Al$_{2}$GeSiO$_{7}$ (Cm), -1.5% isotropic strain within the (001) plane by PET-OMat-S (machine-learned potential) -> total energy per atom referenced to zero strain 3.865 meV atom⁻¹, mean biaxial stress (tension positive) -3.914 GPa
zinc-blende boron monophosphide (F$\bar{4}$3m), uniaxial strain ∥ [110]: -2% by GFN1-xTB (tight binding) -> total energy per atom referenced to zero strain 5.099 meV atom⁻¹, longitudinal stress in uniaxial tension (+) or compression (−) -6.933 GPa
CdHgSTe (P3m1), +1% biaxial strain in the (0001) plane by PET-OMat-S (machine-learned potential) -> total energy per atom referenced to zero strain 1.213 meV atom⁻¹, mean biaxial stress (tension positive) 0.617 GPa
tantalum niobium nitride (TaNbN$_{2}$) (P$\bar{6}$m2), uniaxial strain ∥ [0001]: -1% by GGA-PBE -> total energy per atom referenced to zero strain 2.748 meV atom⁻¹, longitudinal stress in uniaxial tension (+) or compression (−) -7.615 GPa
intermetallic LiBi (P4/mmm), uniaxial strain ∥ [100]: +2.4% by r²SCAN (remark: doubtful: the k-mesh, or the interpolation on it, may be too coarse) -> total energy per atom referenced to zero strain -1.876 meV atom⁻¹, longitudinal stress in uniaxial tension (+) or compression (−) 0.022 GPa
barium lead zirconium oxide (BaPbZr$_{2}$O$_{6}$) (Pmm2), +3% isotropic strain within the (010) plane by GGA-PBE -> total energy per atom referenced to zero strain 16.79 meV atom⁻¹, mean biaxial stress (tension positive) 5.424 GPa
intermetallic Mg$_{3}$PdCu$_{8}$ (P$\bar{4}$m2), +4.5% shear, axes [100] and [001] by GGA-PBEsol (remark: doubtful) -> total energy per atom referenced to zero strain 5.064 meV atom⁻¹
orthorhombic tridymite (silicon dioxide) (C222$_{1}$), -2% isotropic strain within the (001) plane by GGA-PBEsol -> total energy per atom referenced to zero strain 2.958 meV atom⁻¹, mean biaxial stress (tension positive) -1.192 GPa